First-principles data

compound	space group	system	theory	remark	result
bare W(110) versus amorphous Si3N4 with 4.3 NH2 and 4.3 NH per nm²	-	initial uptake of MoF6 after the inhibitor aniline (100 Pa; a full layer wherever it stays), precursor at 10 Pa	transition-state theory on rev-vdW-DF2//r2SCAN+rVV10 (no better than guessing on published processes)	this method missed its lab check on sticking probabilities; first steps on ideal surfaces, not a film's selectivity; one patch of a glass that a learned potential made; the slab has a lower form; this approach missed its lab check on selectivity; uptake on W(110) may be too high	lg of the substrate-to-substrate uptake rate ratio, W(110) divided by Si₃N₄, T = 250 °C 2.2; lg of the substrate-to-substrate uptake rate ratio, W(110) divided by Si₃N₄, T = 400 °C 2.9; lg of the substrate-to-substrate uptake rate ratio, W(110) divided by Si₃N₄, T = 550 °C 3.3
OH adsorbed on amorphous InGaZnO4 with 6.9 OH per nm²	-	molecular adsorption, coverage 0.86 nm⁻²	RPBE-D3//r2SCAN+rVV10	not checked against measurements; one small patch, and a learned potential made the glass; the surface is metastable, as it has a lower form	ΔE_ads (negative means binding) -1.13 eV
3C-GaP	-	phosphorus–gallium divacancy, charge -1, spin 1/2, about Cs symmetry, nucleus: Ga with 4 P at 2.36 to 2.39 Å, 6.78 Å from the atom with the most spin	HSE06	this charge is never the stable one	net spin within the atom's Voronoi cell 0.006 electrons; s-projected spin magnetization within the atom's PAW sphere 0.001 electrons; spin-up minus spin-down p occupation in the atom's PAW sphere 0.003 electrons; d-projected spin magnetization within the atom's PAW sphere 0.002 electrons
gaseous GaCl2(SMe)	-	name: dichloro(methanethiolato)gallium	ωB97M-V//ωB97X-D3(BJ)	-	E(cation//cation) − E(cation//neutral) -0.39 eV; E(anion, optimized) − E(anion, neutral geometry) -1.43 eV
the first intermediate in the aqueous cleavage of the Ga-Sb bond of GaCl2(H2O)-SbH2 (a cluster model of GaSb) by HCl	-	3 further explicit waters, etchant at 1 mol/L, its parts already together, a path on which the metal first binds the new group; at this point: with the bond whole and a new group other than water on the metal	ωB97M-V/SMD//B3LYP-D4	-	Ga–Sb(leaving group) Wiberg bond index 0.98; charge of the central Ga in Knizia's intrinsic atomic orbital scheme 0.50 e; IAO atomic charge on the departing Sb atom 0.20 e
interstitial H in amorphous In2O3	-	180-atom sample no. 1	r2SCAN	a learned potential made the glass; not checked against measurements	arithmetic mean of the energies at all O sites, relative to the lowest-energy form found, at charge +1 0.88 eV; site-to-site energy standard deviation over all O sites, charge +1 0.38 eV
4H-SiC	-	substitutional iron on the silicon site, 4H polytype, charge 0, spin 2, on the hexagonal site of Si, about Cs symmetry, nucleus: Si with 4 C at 1.86 to 1.89 Å, 3.09 Å from the atom with the most spin, the lower in isotropic coupling's size of 2 such	HSE06	the isotropic part lacks core polarization	smallest-magnitude principal value of the ²⁹Si hyperfine tensor -2.37 MHz; intermediate-magnitude principal value of the ²⁹Si hyperfine tensor -2.90 MHz; silicon-29 hyperfine interaction along the principal axis of strongest coupling -5.26 MHz
clean RuAl(110)	-	reacted Pt(MeCp)Me3 (split into C8H12Pt (on Al and Ru), CH3 (on Al and Ru) and H (on Ru)), 1.00 nm⁻² coverage	r2SCAN on r2SCAN+rVV10 geometries	other products may be lower	post-adsorption work function φ 3.93 eV
gas-phase reaction SnCl3(NH2) → SnCl3 + NH2	-	-	a collision-limit estimate on r2SCAN-D4//PBE0-D3(BJ)	not checked against measurements	maximum possible log10 k∞ at 200 °C, k∞ in s⁻¹ -12.4; maximum possible log10 k∞ at 300 °C, k∞ in s⁻¹ -7.1; maximum possible log10 k∞ at 400 °C, k∞ in s⁻¹ -3.4
gaseous SnF3Br⁺	-	doublet, cation of: bromotrifluorotin	ωB97X-D3(BJ)	-	Sn–F distance (center to ligand) 1.854 angstrom; Sn–Br interatomic distance 2.635 angstrom; smallest Br–Sn–F bond angle 96 deg; max. bond angle Br-Sn-F 102 deg; smallest F–Sn–F valence angle 116 deg; maximum bond angle θ(F-Sn-F) 118 deg
neutral Ar atom interacting with a neutral Pt atom in vacuum	-	lowest state found, referenced to the free atoms	scalar-relativistic ωB97M-V	not checked against measurements; lacks spin-orbit coupling, which matters here	pair interaction energy at an interatomic distance of 1.6 Å 8.956 eV; pair interaction energy at an interatomic distance of 1.8 Å 3.026 eV; pair interaction energy at an interatomic distance of 2 Å 0.842 eV; pair interaction energy at an interatomic distance of 2.2 Å 0.169 eV; pair interaction energy at an interatomic distance of 2.4 Å 0.039 eV; pair interaction energy at an interatomic distance of 2.6 Å 0.069 eV
amorphous Al₂O₃ on an amorphous InGaZnO₄ substrate	-	Zn atom (bonded to 5 O at 2.03 to 2.30 Å; 7.1 Å into the amorphous InGaZnO4 from the interface) in a stack	PBEsol ΔSCF on HSE06 geometries	atoms' shifts narrowly missed their lab check; one small model of the interface	Zn 2p binding energy shift relative to the average inside the amorphous InGaZnO₄ 0.25 eV; Zn 2p binding energy shift without final-state screening, measured from the average line inside the amorphous InGaZnO₄ 0.15 eV; final-state contribution to the Zn 2p core-level shift relative to the mean line inside the amorphous InGaZnO₄ 0.10 eV
Pb2BiAuTe2S3	Pmmn	r2SCAN structure, axes a < c < b	LAK	without dispersion, so weakly bound layers or chains may lie too far apart	areal ballistic conductance for transport normal to the (111) plane 0.101 ×10¹⁵ S/m²
organosilicate glass (SiCOH) with CH3/Si = 2/3 (Si₂₇C₁₈O₄₅H₅₄ model)	-	reaction Si-CH3 + H2S → Si-SH + CH4 of one molecule with one Si-CH3 bond, unreacted host alone, ahead of attack on Si (linked to 3 O, 1 C) with C leaving (linked to 3 H, 1 Si, at 111°/111°/111° to the bond), for one representative linkage of 1.84 Å	r2SCAN+rVV10	the glass is a bond-switching model	attacked-Si Bader charge 3.16 e; Bader charge of the leaving carbon -0.76 e
SiO₂(101) (α-cristobalite, 4.9 F/nm²)	-	etch step (*O)3SiF + H2O(g) → (*O)2SiF(OH) + *OH (H2O breaking the Si-O back bond), simulation box with 1.63 nm² in-plane area	r2SCAN+rVV10	-	μ_⊥(products adsorbed) − μ_⊥(initial surface) per cell, positive toward the vacuum 0.43 e Å
native copper oxide modeled as Cu₂O(100) with 5.6 bridging OH nm⁻²	-	reaction O-H* + SiMe2(NMe2)2 → O-SiMe2(NMe2)* + HNMe2 (SiMe2(NMe2)2 = bis(dimethylamino)dimethylsilane), 1.43 nm² surface unit cell, gas-phase pressure of 10 Pa	transition-state theory on HSE06-D3(BJ)//r2SCAN+rVV10	r2SCAN+rVV10 missed its lab check on sticking probabilities	Arrhenius activation energy referenced to the adsorbed state at 250 °C 1.03 eV; log k (base 10, k in s⁻¹) for the surface reaction from the adsorbed state at 250 °C 2.3; log10 k_r (reverse reaction, k_r in s⁻¹) at 250 °C -6.4; log10 of the fraction of impinging molecules that react at 250 °C -7.4
oxygen vacancy in 2:1:1 amorphous In-Ga-Zn oxide (In:Ga:Zn cation ratio)	-	simulation cell of 171 atoms, sample ID 6, Fermi level at the conduction band bottom, energies vs. ½O₂	DD-PBE0	a learned potential made the glass; not checked against measurements	sum of the lowest formation energy and the long-range migration barrier, charge +2 3.71 eV
non-crystalline Al₂O₃ carrying 7.2 OH per nm² of surface	-	surface O atom (bonded to 2 Al, and to O of the adsorbate; 3.3 Å below the adsorbate-free surface's top heavy atom) beside adsorbed atomic O, 0.90 nm⁻² coverage	r2SCAN ΔSCF on r2SCAN+rVV10 geometries	one small patch, and a learned potential made the glass; the surface is metastable, as it has a lower form; at best metastable, as a reacted form is lower; a bond of the surface opens; less sure, as electrons probably drifted into a level that the hole pulls down	O 1s BE (vs. E_vac of the adsorbate-free surface, one-point calibration to experiment) 537.96 eV; O 1s binding energy shift relative to the substrate peak 1.93 eV; screening component of the substrate-referenced oxygen 1s binding-energy shift -0.12 eV
beta-Ga₂O₃	-	substitutional nitrogen on the oxygen site, 3-fold Ga-coordinated O site, mean distance 1.91 Å, total magnetic moment 1 μB for q = +2 and 0 μB for q = +1, metastable configuration for q = +1	DD-r2SCAN + one-dimensional multiphonon theory with HSE06 coupling	other routes probably dominate; such values missed their lab check badly, and real capture can be far faster	direct MPE electron capture cross section at 300 K (initial charge +2) 1.2e-16 cm²
bare (100)-oriented silicon surface with asymmetric dimers in a primitive (2×2) pattern	-	Mg atom (bonded to 4 C, and to 2 Si of the surface) of intact adsorbed MgCp2, 0.85 nm⁻² coverage	PBEsol ΔSCF on r2SCAN+rVV10 geometries	not checked against measurements; partly dissociated, with a bond stretched by over 18%	core-level Mg 2p3/2 binding-energy shift (relative to Mg bonded to 10 C in gaseous MgCp2) -0.69 eV
SiCl₄/Mo(110), clean surface	-	coverage 0.89 per nm², reacted: split into SiCl (on Mo) and 3 × Cl (on Mo), 3 Si-Cl bonds opened	rev-vdW-DF2	the same calculation in r2SCAN+rVV10 missed its lab check; other products may be lower	reactive chemisorption energy, gas-phase reference (negative = exothermic) -5.70 eV
MgO	Fm3̄m	under (001)[100] shear, all other stress components relaxed	RPBE	not checked against measurements	engineering shear strain γ_m corresponding to the stress maximum 21 %
BPSG with an atomic ratio B:P:Si = 3:2:14 (modeled as Si₂₈B₆P₄O₇₅)	-	reaction P-O + H2 → P-H + H-O of one molecule with one P-O bond, at one 1.57 Å bond selected for low product energy, attacked P coordinated by 4 O, leaving O by 1 P and 1 Si, P–O–Si angle 163°	r2SCAN on r2SCAN+rVV10 geometries	barely checked against measurements; the glass is a bond-switching model; probably about 0.2 eV too low, to judge by coupled cluster on molecules; the highest of 2 saddles; the H passes by way of another atom; a higher saddle may lie on the way	transition state energy E_TS (referenced to the free gas and pristine glass) 2.26 eV; activation energy E_a from the lowest-energy pre-reaction state at the bond 2.28 eV
one Pt atom on free-standing monolayer h-BN with a four-atom hole (one N and its three neighbours) whose 6 rim atoms are replaced by O	-	where it lands	r2SCAN+rVV10	this method missed its lab check	out-of-plane distance from the center plane of the sheet 1.91 angstrom
gaseous AgCl(CNMe)	-	name: chloro(methyl isocyanide)silver	CCSD(T)//ωB97X-D3(BJ)	not checked against measurements	first vertical ionization energy 9.17 eV; AIE 9.14 eV; electron affinity E(optimized neutral) − E(optimized anion) 0.58 eV; negative-ion vertical detachment energy 1.65 eV
wurtzite AlN	P6₃mc	substitutional cadmium on the aluminum site, lowest-energy configuration for each charge state	HSE06	not checked against measurements	change in charged-state formation energy at E_F = VBM, q = +1, hydrostatic ΔV/V = -1.5% 206 meV; change in charged-state formation energy at E_F = VBM, q = +1, hydrostatic ΔV/V = +1.5% -201 meV; strain-induced shift in formation energy under -2% in-plane biaxial strain on (001), q = +1, E_F = E_VBM 256 meV; strain-induced shift in formation energy under +2% in-plane biaxial strain on (001), q = +1, E_F = E_VBM -276 meV; change in defect formation energy at -1% strain under uniaxial stress along [100] for charge state +1, most favorable orientation, Fermi level at the VBM 6 meV; change in defect formation energy at +1% strain under uniaxial stress along [100] for charge state +1, most favorable orientation, Fermi level at the VBM -85 meV
LaF3(0001)	-	reaction La* + 3 F* + 2 HI(g) → La vacancy + LaFI2(g) + 2 HF(g) at a top La atom (originally bonded to 9 F), 1.33 nm² cell	rev-vdW-DF2//r2SCAN+rVV10	r2SCAN+rVV10 missed its lab check on which materials etch	net reaction energy per atom removed 5.60 eV
clean (0001) facet of Ru	-	reaction Hf(NMe2)4 → C8H23HfN4* + H* (by C-H scission; Hf(NMe2)4 = tetrakis(dimethylamido)hafnium) at a full inhibitor layer of pyridine (bound by pyridine → pyridine*; 2.5 per nm²), less one molecule per cell,, 1.57 nm² surface unit cell, gas-phase pressure of 10 Pa	transition-state theory on r2SCAN+rVV10	not checked against measurements; other bonds change too; the inhibitors move aside, over an unknown barrier; with estimated vibrations	base-10 logarithm of the Arrhenius A factor for reaction from the adsorbed precursor state in s⁻¹ at 250 °C 8.6; log k (base 10, k in s⁻¹) for the surface reaction from the adsorbed state at 250 °C 9.5; log10 k_r (reverse reaction, k_r in s⁻¹) at 250 °C 8.2; log10 of the fraction of impinging molecules that react at 250 °C 0.0
aqueous conversion of [VO2(C2H4NO2)(H2O)] (distorted trigonal bipyramidal, singlet, ligand bound by 1 amine N and 1 carboxyl O) to [VO2(C2H4NO2)(H2O)2] (octahedral, singlet, ligand bound by 1 amine N and 1 carboxyl O)	-	balanced by liquid water; ligand, in any protonation state: glycinate	ωB97M-V/SMD//B3LYP-D4 with no outer waters	not checked against measurements	ΔG°(25 °C) 13.9 kJ/mol
cubic zinc-blende Al₀.₇₅Sc₀.₂₅N with 8.33% of the cations substituted by B	-	unstressed, disorder represented by a single Al₃₂Sc₁₂B₄N₄₈ quasirandom cell	r2SCAN	not checked against measurements	a lattice parameter 4.455 angstrom
clean (111) facet of Cu	-	reaction HfCl4 → HfCl3* + Cl* at a full inhibitor layer of hexafluoroacetylacetone (enol) (bound by Hhfac → C5HO2F6* + ½ H2; 2.7 per nm²), less one molecule per cell,, 1.48 nm² surface unit cell, gas-phase pressure of 10 Pa	transition-state theory on optB88-vdW//r2SCAN+rVV10	not checked against measurements; the inhibitors move aside, over an unknown barrier; the product can fall back, so it assumes a further step that takes 1 s; with estimated vibrations	log₁₀ of the net reaction rate per surface site (s⁻¹) at 150 °C, side reactions ignored -4.7; log₁₀ of the net reaction rate per surface site (s⁻¹) at 250 °C, side reactions ignored -6.2; log₁₀ of the net reaction rate per surface site (s⁻¹) at 350 °C, side reactions ignored -7.1
4-layer stack of InSe in AbbA BccB AbbA BccB stacking	-	site order bottom to top, uppercase = anion, symmetric double-gate doping, T_el = 300 K, fixed ions	rev-vdW-DF2 with spin-orbit coupling	not checked against measurements; rough if the carriers fill a light pocket	E_F − E_V at p = 3×10¹³ cm⁻² 5 meV; E_F − E_V at p = 1×10¹³ cm⁻² 43 meV; E_F − E_V at p = 0.3×10¹³ cm⁻² 77 meV; μ − E_CBM at an areal electron density of 0.3×10¹³ cm⁻² 73 meV; μ − E_CBM at an areal electron density of 1×10¹³ cm⁻² 154 meV; μ − E_CBM at an areal electron density of 3×10¹³ cm⁻² 407 meV